Computed values

- Zr2TiGeO8 (No. 35), P_O center (site 1 of 4), 1 in 16: HSE06 calculated widest gap near the Fermi level 1.930 eV, calculated gap between filled and empty levels 1.930 eV, net spin moment of the cell 1 μB, largest spin moment on one atom 0.401 μB
- MgRh3In2 (Cmmm): v2-sregTM density of states within about 0.4 eV of the Fermi level 0.270 states/eV per atom